DFT results

| crystal | symmetry | case | theory | defect formation energy [eV] |
|---|---|---|---|---|
| Ge2SiN4 | Cc | neutral interstitial germanium, 28-site supercell, all Δμ = 0 relative to the elemental phases | GGA-PBEsol | 7.79 |